We ran PBE+D3(BJ) on Bi2 Sb2 Se1 Te5 in Cm ([010] axis strained uniaxially by +3%) and found that its strain energy is 4.298 meV per atom and its uniaxial stress (tension positive) is 1.426 GPa.
When Cd2 Hg1 Se4 Zn1 in Cm ((001) plane strained biaxially by +2%) is calculated with PET-OMat-S (machine-learned potential), the strain energy is 4.228 meV per atom and the average in-plane stress (tensile positive) is 1.171 GPa.
We ran PET-MAD-S 1.6 (machine-learned potential) on PbGe3Si2N8 in Pm (-2.4% uniaxial strain along [010]) and found that its strain energy is 8.527 meV per atom and its uniaxial stress (tension positive) is -9.340 GPa.
When Cl1 Na3 O1 in Pm-3m ((111) plane strained biaxially by +2%) is calculated with PET-OMAD-S (machine-learned potential), the strain energy is 2.802 meV per atom and the average in-plane stress (tensile positive) is 1.236 GPa.
We ran DFT-LDA on NaHS in P21/m (+1.8% shear strain between [001] and [010]) and found that its strain energy is 0.149 meV per atom and its shear stress τ is 0.170 GPa.
We ran MACE-MPA-0+D3(BJ) (machine-learned potential) on Cu7 In1 O4 in C2/m ([001] axis strained uniaxially by +0.5%) and found that its strain energy is 0.018 meV per atom and its uniaxial stress (tension positive) is 0.076 GPa.
We ran MEAM (force field) on 2H-SiC ([1-100], [0001] shear strain component = +0.75%) and found that its strain energy is 0.189 meV per atom and its shear stress τ is 0.762 GPa.
When Ba1 Ca1 O6 Ti2 in P4/mmm ([001] axis strained uniaxially by -2%) is calculated with GGA-PBEsol, the strain energy is 4.573 meV per atom and the uniaxial stress (tension positive) is -6.186 GPa.